{"compound": "TaTi2SnS8", "space_group": "C2/m", "system": "neutral S vacancy (site 3 of 4), 24-atom cell, from the pure elements", "method": "r2SCAN+D3(BJ)", "defect formation enthalpy ΔH_f [eV]": 1.97}
{"compound": "monoclinic MgSc6HfN8", "space_group": "C2/m", "system": "neutral scandium vacancy (site 1 of 3), 48-atom cell, from the pure elements", "method": "PET-OMAD-S+D3(BJ) (machine-learned potential)", "defect formation enthalpy ΔH_f [eV]": 9.36}